{"compound": "aqueous species AsO(C2O4)(OH)²⁻", "system": "distorted seesaw, singlet, ligand bound by 2 carboxyl O; ligand, in any protonation state: oxalate", "method": "ωB97M-V/SMD//B3LYP-D4 with no outer waters", "As charge in Knizia's intrinsic atomic orbital scheme [e]": 1.28, "intrinsic-atomic-orbital partial charge of the oxalate ligand [e]": -1.63, "IAO partial charge of the OH ligand [e]": -0.52, "IAO charge q(O) of the oxo group [e]": -1.12, "most positive IAO partial charge among the hydrogen atoms [e]": 0.378}